Compound  Symmetry  System  Theory  Remark  Result  expt.
BaYSe2F  P4/mmm, No. 123  (001) in-plane biaxial strain of -3%  HSE06  -  calculated E_gap 2.28 eV  -
RbBeSb  P-6m2, No. 187  -  PBEsol  doubtful  static dielectric constant 10.4  -
Sc2InAl3N6  P-3m1, No. 164  -  PBEsol  -  stiffness matrix element C13 94.47 GPa; stiffness matrix element C33 497.9 GPa; stiffness matrix element C44 136.6 GPa; ν_VRH 0.226; vL (polycrystal) 9.150 km/s; S-wave velocity of the polycrystalline material 5.442 km/s  -
C40 tantalum digermanide  -  -  HSE12s  -  calculated E_gap 0.00 eV  band gap 0 eV (C40, a metal, no gap)
HfZrWC2  R3m  -  HSEsol  -  cell volume per atom 13.4 Å3/atom  -
wurtzite mercuric sulfide  P6_3mc, No. 186  -  r2SCAN+D3(BJ)  -  calculated E_gap 0.00 eV  HgS (P3121): band gap 2.1 eV (red form)
TaW4  R-3m  -1% biaxial strain in the (11-20) plane  PBEsol  -  cell volume per atom 15.8 Å3/atom  -
Hg6S2TeSe3  P1, No. 1  -  optB86b-vdW  doubtful: it includes the strain energy of another functional's geometry  E_form -0.13 eV atom⁻¹  -
Sr2N2Cl  C2/c  -  HSE06  doubtful: a missing or small moment may come from starting with too little spin, or none  D(E) averaged from about 0.2 eV below to about 0.2 eV above EF 0.134 states/eV per atom  -
AgAlSe2O8  C2/m, No. 12  -  DD-r2SCANH  -  calculated E_gap 5.58 eV  -
Pb3O4 (lead tetroxide)  Pbam, No. 55  (100) in-plane biaxial strain of -1.5%  M06-SX  -  calculated smallest direct gap 2.603 eV  -
PtAlSn  F-43m, No. 216  -  PET-OMAD-S (machine-learned potential)  -  bulk elastic modulus 118 GPa  -
GaAg3  P-6m2, No. 187  -  r²SCAN  -  mass per unit volume 9.591 g/cm³; mean nearest-neighbour distance 2.825 Å; lattice constant a 2.923 Å; cell parameter along the c axis 9.202 Å; mean Ga-site bond distance (CN = 12) 2.860 Å  -
In2GaTeSe2  P3m1, No. 156  uniaxial strain ∥ [11-20]: +1.6%  rVV10  -  frequency of the lowest Γ-point optical mode (negative values denote imaginary frequencies) 13.86 cm^-1  -
RuIr2Zn6Pd3  Cmmm, No. 65  -  PBEsol  -  D(E) averaged from about 0.4 eV below to about 0.4 eV above EF 0.561 states/eV per atom; Voigt–Reuss–Hill shear modulus 71.99 GPa; Young's modulus (Voigt–Reuss–Hill average) 192.3 GPa; highest Gamma-point phonon wavenumber of the calculated cell 241.0 cm^-1; ν_VRH 0.336; vL (polycrystal) 4.864 km/s  -
BaCa2As2  P-3m1  on the lattice of BaCa2P2  ωB97X  -  calculated E_gap 6.26 eV  -